compound & case & functional & remark & result \\
\hline
bare (0001) face of ruthenium & RuO4 adsorbed on a full inhibitor layer of butanoic acid (bound by nPrCOOH → C4H7O2* + ½ H2; 6.3 per nm²), 1.57 nm² cell & r2SCAN+rVV10 & not checked against measurements; it binds more strongly between the inhibitors; the adsorbed precursor is ionized, so this holds only at about one per cell & adsorption energy of the intact molecule, negative when bound -0.84 eV \\
amorphous HfO₂ with 6.7 × 10¹⁴ F atoms/cm² & tricarbonyl(trimethylenemethane)ruthenium adsorbed, 1.19 nm² cell, gas at 10 Pa & transition-state theory on r2SCAN+rVV10 & not checked against measurements; one patch of a glass that a learned potential made; the slab has a lower form & log10 of the equilibrium fractional coverage by the intact molecule at 250 °C, ignoring reactions -4.2 \\
AlN(0001), with NH2 on three in four of the top Al atoms and NH3 on the rest, carrying the product of N-H* + MoO2(acac)2 → N-MoO(OH)(acac)2* & reaction MoO(OH)(acac)2* + H2 → MoHO(OH)(acac)* + Hacac, 1.00 nm² cell, gas at 10 Pa & transition-state theory on rev-vdW-DF2//r2SCAN+rVV10 & not checked against measurements; an unconfirmed saddle; the adsorbed and transition states count from slightly different forms of the surface; the polar slab has an unscreened field; the precursor's own reaction is doubtful; the saddle covers only part of the step; with estimated vibrations & common logarithm of the net per-site reaction rate in s⁻¹ at 150 °C, competition from other reactions ignored -7.4; common logarithm of the net per-site reaction rate in s⁻¹ at 250 °C, competition from other reactions ignored -5.3; common logarithm of the net per-site reaction rate in s⁻¹ at 350 °C, competition from other reactions ignored -3.8; common logarithm of the net per-site reaction rate in s⁻¹ at 450 °C, competition from other reactions ignored -2.7 \\
a-Si₃N₄ with an areal density of 4.3 per nm² for NH₂ and 4.3 per nm² for NH & reaction N-[C6H12BO2]* + Hf(NMe2)4 → N-Hf(NMe2)3* + [C6H12BO2]NMe2 (Hf(NMe2)4 = tetrakis(dimethylamido)hafnium) at a full inhibitor layer of pinacolborane (bound by HBpin + H* → BC6H12O2* + H2; 1.7 per nm²), less one molecule per cell,, 1.16 nm² cell & HSE06-D3(BJ)//r2SCAN+rVV10 & not checked against measurements; its edge-sharing tetrahedra may be unusually reactive; one patch of a glass that a learned potential made; the slab has a lower form & E_TS − E(separated reactants) 1.22 eV; final-state energy with products adsorbed, relative to reactants at infinite separation 0.42 eV; reaction energy between isolated reactants and isolated products -0.72 eV \\